First-principles data

* W2Mo2GeSi7 in P4mm, neutral Mo vacancy (next to 10 Si), 48-atom cell, from the pure elements: GGA-PBEsol ΔEf 4.11 eV
* YB in Cmcm, (100) surface, 8.8 Å film: DFT-LDA (remark: doubtful: it includes the strain energy of another functional's geometry) surface energy σ 1.85 J/m²
* Ti2Ir2Sn in P4/mbm, neutral Ir vacancy, 30-atom cell, from the pure elements: rMS-RPBEl (remark: doubtful: it includes the strain energy of another functional's geometry) ΔEf 2.36 eV
* TiTaC in P3m1, neutral Ti-on-Ta antisite, 27-atom cell: r2SCAN+rVV10 mean density of states in a window of roughly ±0.4 eV centred on EF 0.710 states/eV per atom
* rock-salt SnSe in Fm-3m, Te substituting for Sn, 1 in 16: N12 (remark: doubtful) ΔE_sub 1.47 eV
* HfZrCS in No. 187, Ge_C, site fraction 1/8: PET-MAD-S 1.6 (machine-learned potential) ΔE_sub 2.73 eV
* AuCu₄ in No. 12, V_Au[0], 30-atom simulation cell, Au-rich chemical potentials: MACE-MPA-0 (machine-learned potential) ΔEf 1.37 eV
* Cs5H4Br in C2/m, neutral Cs vacancy (next to 6 H), 30-atom cell: DSH calculated maximum bandgap in the neighbourhood of the Fermi energy 4.138 eV, total spin moment per cell 1 Bohr magnetons, maximum spin magnetic moment on a single atom 0.188 Bohr magnetons
* K₂NaLi₃Ni₂O₄ in No. 21: HISS (remark: doubtful) calculated electronic band gap 4.06 eV
* ordered GaTe₀.₅Se₀.₅ in No. 12, 2D sheet, 2 monolayers: MS0 conduction band minimum below the vacuum level 3.93 eV
* TiGaAl in I41/amd, (001) surface, 18.0 Å film: r2SCAN+SOC work function φ 4.25 eV
* PdCuGaO₄ in No. 74, Co_Pd, site fraction 1/4: r²SCAN total spin moment per cell 1 Bohr magnetons, maximum spin magnetic moment on a single atom 0.311 Bohr magnetons
* PdS (palladium(II) sulfide) in No. 131, (101) slab, film thickness 15.1 Å: PET-MAD-S 1.6 (machine-learned potential) surface energy σ 0.87 J/m²
* AgCu4F8 in C2/m: HSE (remark: doubtful: the average over energy may be far from the value at the Fermi level itself, and can even change the other way) mean density of states in a window of roughly ±0.4 eV centred on EF 0.267 states/eV per atom, spin polarization near EF -100 %
* MgNiSn₂ (100) surface in No. 65, film thickness 4.6 Å: GGA-PBEsol mean density of states in a window of roughly ±0.2 eV centred on EF 0.599 states/eV per atom
* SrZr₂Pt₂ in No. 139, V_Sr[0], 25 atoms/cell: r²SCAN average outward breathing displacement of the defect's nearest neighbours -0.022 Å, largest host-atom relaxation distance 0.173 Å
* HfZrAg (100) surface in No. 129, film thickness 6.2 Å: r²SCAN avg. NN distance rNN 2.949 Å, distance between the top and bottom atomic planes of the slab 4.543 Å, separation of the closest pair of atoms 2.860 Å
* 6H-Ba₄Ta₂O₉ in No. 176, Ag_Ta, site fraction 1/4: r²SCAN cell length a 6.058 Å, lattice constant c 16.54 Å, mean distance between the dopant and its 3 nearest neighbours 1.962 Å, relative change in mean atomic volume -1.153 %
* TaNbGe in No. 62, As_Ge, site fraction 1/8: r²SCAN mean density of states in a window of roughly ±0.4 eV centred on EF 0.389 states/eV per atom
* MgCd₃Zn₂O₆ in No. 146, V_O[0] (site 4 of 4), 24-atom cell, chemical potentials of the pure elements: GGA-PBEsol ΔEf 2.52 eV
* PdNi₂Sn₄ (110) surface in No. 12, film thickness 3.9 Å: r2SCAN+rVV10 (remark: doubtful) mean density of states in a window of roughly ±0.2 eV centred on EF 0.601 states/eV per atom
* weberite (Na₂MgAlF₇), V_F[0] (next to 2 Mg), 44 atoms/cell: PBE0-1/3 calculated maximum bandgap in the neighbourhood of the Fermi energy 7.052 eV, calculated electronic gap between occupied and empty levels 2.748 eV, total spin moment per cell 1 Bohr magnetons, maximum spin magnetic moment on a single atom 0.027 Bohr magnetons
* Zr₂TiSn₂Se₁₀ in No. 12: r2SCAN+D3(BJ) formation energy from the elements -1.04 eV per atom
* HgTl₂SnI₄ (010) surface in No. 12, film thickness 4.6 Å: r²SCAN calculated electronic band gap 2.60 eV
* SrMg₅ in No. 191: DFT-LDA formation energy from the elements -0.05 eV per atom
* V₂IrRh₅ in No. 38: HSE formation energy from the elements -0.52 eV per atom
* Ge3Si in Pmm2: MS0 calculated maximum bandgap in the neighbourhood of the Fermi energy 0.500 eV, calculated electronic gap between occupied and empty levels 0.500 eV
* TaNb6MoC4 in P3m1, neutral C vacancy (site 2 of 4), 48-atom cell: r²SCAN average outward breathing displacement of the defect's nearest neighbours 0.024 Å, largest host-atom relaxation distance 0.030 Å
* ScHf₂Zr₃N₆ in No. 12: vdW-DF-cx (remark: doubtful: it includes the strain energy of another functional's geometry) formation energy from the elements -2.26 eV per atom
* BiAs₃ in No. 166, V_As[0], 32 atoms/cell: GGA-PBEsol mean density of states in a window of roughly ±0.4 eV centred on EF 0.261 states/eV per atom
* TiNi₄Cu in No. 216, Fe_Cu, site fraction 1/4: HSE mean density of states in a window of roughly ±0.4 eV centred on EF 0.436 states/eV per atom, spin polarization near EF -10.32 %, total spin moment per cell 9.127 Bohr magnetons, maximum spin magnetic moment on a single atom 3.565 Bohr magnetons
* BaCa3Ge2 in Pmc21: r2SCAN+D3(BJ) formation energy from the elements -0.73 eV per atom